With the study of doping limits (r2SCAN, against HSE06's band edges), we obtain for barium strontium oxide (Ba₃Sr₄O₇) (#71) an n-type Fermi-level pinning position below the conduction band edge of -0.01 eV and a p-type dopability limit above the valence band edge of 0.25 eV. Calculations on Tl2P2S6 (Immm) with the study of doping limits (r2SCAN, against HSE06's band edges) yield an n-type Fermi-level pinning position below the conduction band edge of 0.82 eV, a p-type dopability limit above the valence band edge of 0.36 eV and a max(n-type doping limit below CBM, p-type doping limit above VBM) of 0.82 eV. Calculations on ZnSnSbP (Cc) with the study of doping limits (r2SCAN, against HSE06's band edges) yield an n-type Fermi-level pinning position below the conduction band edge of 0.15 eV and a p-type dopability limit above the valence band edge of -0.29 eV. With the study of doping limits (r2SCAN, against HSE06's band edges), we obtain for BaGa2As2 (P21/c) an n-type Fermi-level pinning position below the conduction band edge of 0.22 eV, a p-type dopability limit above the valence band edge of -0.44 eV and a min(n-type doping limit below CBM, p-type doping limit above VBM) of -0.44 eV.